Calculated properties

Crystal; System; Theory; Remark; Segregation energy from its most stable form, off the lattice sites beside an empty Si site, in bulk NiSi2 (negative if bound) (most stable site) [eV]
carbon substituted for silicon at the coincidence interface joining the silicon-terminated (111) faces of NiSi₂ and 3C-SiC; one solute per 1.13 nm² of interface, lattice-matched at 9:13 surface cells with a 13.9° twist, mismatch strain of 2.9% and 2.9% taken up by SiC; DFT-PBEsol; "not checked against measurements; an idealized interface, with no sites tried inside the SiC; the solute relaxes over 1 Å off that site"; -1.64